First-principles data

[GGA-PBEsol] Ga2Ca (P6/mmm): theoretical density = 4.66 g/cm^3, energy relative to competing phases = 44 meV per atom, density of states at the Fermi level = 0.43 per eV per atom
[r²SCAN+rVV10] Ba2TaNbO6 (Fm-3m): theoretical density = 7.84 g/cm^3, energy relative to competing phases = 12 meV per atom, atomization energy per atom = 6.88 eV atom⁻¹, density of states at the Fermi level = 0.25 per eV per atom